Formula & Theory & Remark & Adsorption energy from the free atom (negative if bound) [eV] \\
\hline
Ta/W(110) (single adatom, 3% biaxial compression) & r²SCAN+rVV10 & this method missed its lab check on metal adatoms & -7.259 \\